{"formula": "Zn3PtSn8", "sg": "Pm-3m", "xc": "r²SCAN", "lowest optical phonon at the zone centre (negative if imaginary) [cm⁻¹]": 55.34}
{"formula": "ordered W0.5Mo0.5S1.75Se0.25", "sg": "P3m1", "xc": "GFN1-xTB (tight binding)", "remark": "doubtful: it relaxed to a cell whose proportions differ from the given one's by over 8%", "lowest optical phonon at the zone centre (negative if imaginary) [cm⁻¹]": 13.95}
{"formula": "LiAuCa", "sg": "Imm2", "xc": "PBEsol", "lowest optical phonon at the zone centre (negative if imaginary) [cm⁻¹]": 52.01}
{"formula": "PtGe (platinum monogermanide)", "sg": "P2_13", "xc": "vdW-DF-cx", "lowest optical phonon at the zone centre (negative if imaginary) [cm⁻¹]": 56.78}
{"formula": "TaAlPb2O6", "sg": "Fm-3m", "case": "pressurized to 1.5 GPa", "xc": "GAM", "lowest optical phonon at the zone centre (negative if imaginary) [cm⁻¹]": 29.02}
{"formula": "Ta4SiCN2", "sg": "Pmm2", "xc": "PET-OMat-S (machine-learned potential)", "lowest optical phonon at the zone centre (negative if imaginary) [cm⁻¹]": 74.82}
{"formula": "Be3Cd2Zn2S7", "sg": "R3m", "xc": "PBEsol", "lowest optical phonon at the zone centre (negative if imaginary) [cm⁻¹]": 33.26, "mean electronic relative permittivity": 5.931, "mean lattice thermal conductivity at 300 K [W/(m K)]": 9.351, "lattice thermal conductivity across the c axis at 300 K [W/(m K)]": 10.99, "lattice thermal conductivity along the c axis at 300 K [W/(m K)]": 6.073, "mean lattice thermal conductivity at 300 K with a single isotope of each element [W/(m K)]": 9.757}
{"formula": "Au2GeS3", "sg": "Cc", "xc": "PBEsol", "lowest optical phonon at the zone centre (negative if imaginary) [cm⁻¹]": 18.88}
{"formula": "CaCo3ZnAl", "sg": "P2/m", "xc": "PBEsol", "lowest optical phonon at the zone centre (negative if imaginary) [cm⁻¹]": 128.3}
{"formula": "InLuSe2", "sg": "Cm", "xc": "PET-OMAD-S (machine-learned potential)", "lowest optical phonon at the zone centre (negative if imaginary) [cm⁻¹]": 48.91}
{"formula": "CdSnAsSb", "sg": "R3m", "xc": "PET-OMat-S (machine-learned potential)", "lowest optical phonon at the zone centre (negative if imaginary) [cm⁻¹]": 33.70}
{"formula": "AlNi2Pd", "sg": "P4/mmm", "case": "pressurized to 2.5 GPa", "xc": "PET-OMat-S (machine-learned potential)", "lowest optical phonon at the zone centre (negative if imaginary) [cm⁻¹]": 149.9}
{"formula": "RhBa3O6", "sg": "C2/m", "xc": "MACE-MPA-0 (machine-learned potential)", "remark": "not the ground state", "lowest optical phonon at the zone centre (negative if imaginary) [cm⁻¹]": 75.18}
{"formula": "Mn3V", "sg": "Pm-3m", "xc": "HSE06", "lowest optical phonon at the zone centre (negative if imaginary) [cm⁻¹]": 193.5}
{"formula": "Mg2BaAs2O8", "sg": "R-3", "case": "pressurized to 4.5 GPa", "xc": "r2SCAN+D4", "lowest optical phonon at the zone centre (negative if imaginary) [cm⁻¹]": 107.5, "mean electronic relative permittivity": 3.108, "long-wavelength refractive index (mean over directions)": 1.763, "birefringence (extraordinary less ordinary index)": -0.020}
{"formula": "Al5RhTi", "sg": "P4/mmm", "xc": "PBEsol", "lowest optical phonon at the zone centre (negative if imaginary) [cm⁻¹]": 163.6, "resistivity from phonons at 300 K (in the basal plane) [μΩ cm]": 14.62, "resistivity from phonons at 300 K (along c) [μΩ cm]": 21.74, "electron-phonon coupling constant λ": 0.374, "electrons' mean free path at 300 K [nm]": 9.534}
{"formula": "TiWTa2", "sg": "Fm-3m", "xc": "LDA", "lowest optical phonon at the zone centre (negative if imaginary) [cm⁻¹]": 127.3}
{"formula": "CuAg2Mg", "sg": "I4/mmm", "case": "under biaxial strain of +2.4% in the (110) plane, other dimensions fixed", "xc": "PBEsol", "lowest optical phonon at the zone centre (negative if imaginary) [cm⁻¹]": 82.50}
{"formula": "POBr", "sg": "P4/nmm", "xc": "rev-vdW-DF2", "lowest optical phonon at the zone centre (negative if imaginary) [cm⁻¹]": -344.0}
{"formula": "BeZn3O4", "sg": "P-4m2", "xc": "r²SCAN", "lowest optical phonon at the zone centre (negative if imaginary) [cm⁻¹]": 96.41, "mean electronic relative permittivity": 3.960, "long-wavelength refractive index (mean over directions)": 1.990}
{"formula": "2H-vanadium diselenide", "xc": "BEEF-vdW", "lowest optical phonon at the zone centre (negative if imaginary) [cm⁻¹]": 19.82}
{"formula": "SnPtPd2", "sg": "P4/mmm", "case": "ε_biax = -1.5% in the (001) plane", "xc": "rVV10", "lowest optical phonon at the zone centre (negative if imaginary) [cm⁻¹]": 87.95}
{"formula": "PtRuO4", "sg": "Cmmm", "case": "ε_biax = -1.2% in the (001) plane", "xc": "HSE06", "remark": "doubtful: the run may have ended in a false, metastable or unconverged electronic or spin state", "lowest optical phonon at the zone centre (negative if imaginary) [cm⁻¹]": -1235}
{"formula": "CsRbZnTe", "sg": "F-43m", "xc": "r2SCAN+D3(BJ)-ATM", "lowest optical phonon at the zone centre (negative if imaginary) [cm⁻¹]": 43.74, "mean electronic relative permittivity": 5.864, "long-wavelength refractive index (mean over directions)": 2.421, "birefringence (extraordinary less ordinary index)": 0.000}
{"formula": "CuFr5O2Po", "sg": "P4/mmm", "case": "+0.5% [110] uniaxial strain", "xc": "PBEsol", "lowest optical phonon at the zone centre (negative if imaginary) [cm⁻¹]": 25.52}
{"formula": "Ge2Sn4Se5Te", "sg": "P3m1", "case": "under biaxial strain of -1.5% in the (11-20) plane, other dimensions fixed", "xc": "N12", "lowest optical phonon at the zone centre (negative if imaginary) [cm⁻¹]": 28.55}
{"formula": "Sn3Ba2O8", "sg": "C2/m", "case": "ε_biax = -1.5% in the (001) plane", "xc": "rigid-ion Morse (force field)", "lowest optical phonon at the zone centre (negative if imaginary) [cm⁻¹]": 80.78}
{"formula": "In5AlSb4As2", "sg": "P3m1", "xc": "PBEsol", "lowest optical phonon at the zone centre (negative if imaginary) [cm⁻¹]": 23.23}
{"formula": "ordered Cd0.5Hg0.5S", "sg": "R3m", "case": "pressurized to 6 GPa", "xc": "HSE06", "lowest optical phonon at the zone centre (negative if imaginary) [cm⁻¹]": 17.16}
{"formula": "TaNbAsP", "sg": "Pmm2", "case": "-3% biaxial strain in the (001) plane", "xc": "SevenNet-l3i5 (machine-learned potential)", "lowest optical phonon at the zone centre (negative if imaginary) [cm⁻¹]": 59.43}
{"formula": "SnKBrI2", "sg": "P2_1/m", "xc": "rVV10", "lowest optical phonon at the zone centre (negative if imaginary) [cm⁻¹]": 23.38}
{"formula": "VNaI3", "sg": "P6_3/mmc", "xc": "HSE06", "remark": "not the ground state", "lowest optical phonon at the zone centre (negative if imaginary) [cm⁻¹]": -81.44}